{"formula": "Ti5Si4", "sg": "No. 62", "xc": "r²SCAN", "per-axis rms displacement of Ti atoms from equilibrium at 298 K [Å]": 0.063, "per-axis rms displacement of Si atoms from equilibrium at 298 K [Å]": 0.066}
{"formula": "L12 LaPb3", "sg": "Pm-3m", "xc": "r²SCAN", "resistivity ρ at 300 K [μΩ-cm]": 24.0}
{"formula": "scheelite lutetium niobate", "sg": "No. 88", "xc": "r²SCAN", "mean onsite force constant of the lutetium atoms [N/m]": 210, "mean onsite force constant of the niobium atoms [N/m]": 611, "mean onsite force constant of the oxygen atoms [N/m]": 228}
{"formula": "MgGaAlTeSe3", "sg": "P1", "case": "at 300 K", "xc": "r2SCAN+rVV10", "third- to second-order force ratio F_3/F_2 in percent at classical thermal displacements": 18, "percentage of the inverse lifetime of heat-carrying phonons due to four-phonon collisions": 7, "percentage contribution of tunneling to thermal conductivity": 1}
{"formula": "Ti2Ru3Sb2", "sg": "No. 160", "xc": "r²SCAN", "per-axis rms displacement of Ti atoms from equilibrium at 298 K [Å]": 0.065, "per-axis rms displacement of Ru atoms from equilibrium at 298 K [Å]": 0.057, "per-axis rms displacement of Sb atoms from equilibrium at 298 K [Å]": 0.060}
{"formula": "Dy2TiO5", "sg": "Pnma", "case": "at 600 K", "xc": "r²SCAN", "lattice thermal conductivity along the a axis [W/mK]": 3.0, "b-axis lattice thermal conductivity [W/mK]": 5.3, "κ_L along c [W/mK]": 3.4}
{"formula": "AlTiTaO6", "sg": "No. 102", "xc": "r²SCAN", "nearest-neighbour Al–O distance [Å]": 1.90, "nearest-neighbour Ti–O distance [Å]": 1.94, "nearest-neighbour Ta–O distance [Å]": 1.97}
{"formula": "holmium phosphide (HoP)", "sg": "No. 225", "case": "n-type conduction", "xc": "r2SCAN + spin-orbit coupling", "remark": "The undoped crystal's own electrons and holes change the coefficient by 10 μV/K or more up to 10²⁰ per cm³ at 300 K, up to 10²⁰ at 600 K and up to 10²¹ at 900 K, and the second set's often at heavier doping and lower temperature too. Those values hang on the overlap, and on giving electrons and holes the same relaxation time. r2SCAN can close a real gap. In the DFT code and without spin-orbit coupling, HSE06 gives these bands no gap", "thermoelectric power (TEP) at 900 K with doping of 1e+18 per cubic centimetre [μV K⁻¹]": -13, "thermoelectric power (TEP) at 900 K with doping of 1e+19 per cubic centimetre [μV K⁻¹]": -13, "thermoelectric power (TEP) at 900 K with doping of 1e+20 per cubic centimetre [μV K⁻¹]": -17, "thermoelectric power (TEP) at 900 K with doping of 1e+21 per cubic centimetre [μV K⁻¹]": -37}
{"formula": "LiNbWO6", "sg": "No. 113", "xc": "r²SCAN", "remark": "signs depend on the cell's orientation", "electro-optic tensor element r41 [pm/V]": -56.4, "electro-optic tensor element r63 [pm/V]": -0.72}
{"formula": "Li2(BH4)(NH2)", "sg": "No. 148", "xc": "r²SCAN", "remark": "without LO-TO splitting", "maximum zone-center phonon frequency (no LO-TO splitting) [cm⁻¹]": 3492}
{"formula": "NaBa4Bi3O12", "sg": "No. 229", "xc": "r²SCAN", "cell volume per atom [Å³/atom]": 15.7}
{"formula": "BaCe2ZnS5", "sg": "I4/mcm", "xc": "r²SCAN", "ΔE_f [eV per atom]": -2.12}
{"formula": "RbBe2F5", "sg": "No. 5", "xc": "r²SCAN", "centroid of the Rb-projected phonon DOS [cm⁻¹]": 75, "centroid of the Be-projected phonon DOS [cm⁻¹]": 719, "centroid of the F-projected phonon DOS [cm⁻¹]": 313}
{"formula": "nickel orthoborate (Ni3(BO3)2)", "sg": "No. 58", "case": "at 300 K", "xc": "r2SCAN+U", "lattice thermal conductivity along the a axis [W/mK]": 13, "b-axis lattice thermal conductivity [W/mK]": 11, "κ_L along c [W/mK]": 12}
{"formula": "Tb2Cu(SO4)2(TeO3)2", "sg": "No. 2", "xc": "r²SCAN", "mean onsite force constant of the terbium atoms [N/m]": 210, "mean onsite force constant of the copper atoms [N/m]": 206, "mean onsite force constant of the tellurium atoms [N/m]": 462, "mean onsite force constant of the sulfur atoms [N/m]": 1230, "mean onsite force constant of the oxygen atoms [N/m]": 301}
{"formula": "CuBeGaSe3", "sg": "No. 8", "case": "at 600 K", "xc": "r²SCAN", "lattice thermal conductivity along the a axis [W/mK]": 4.5, "b-axis lattice thermal conductivity [W/mK]": 5.3, "κ_L along c [W/mK]": 4.1}